DFT results

## low-density amorphous InGaZnO4 (5.24 g/cm³), O atom (bonded to 2 Ga and 2 Zn; 2.71 Å from the defect) at interstitial H (charge -1; as H on metal; nearest metals Zn at 1.6 Å, Zn at 2.6 Å, Ga at 2.7 Å, Zn at 3.1 Å and In at 3.1 Å)
DFT-r2SCAN results
remark: not checked against measurements; a learned potential made the glass; usually not the lowest form at this charge; without the cell's charged background, about 0.2 eV higher per unit of positive charge; with the core hole its sign may differ
initial-state ΔBE(O 1s) vs. the O mean in the defect-free film: 0.39 eV
initial-state oxygen 1s core-electron binding energy minus that of the same atom without the defect: -0.09 eV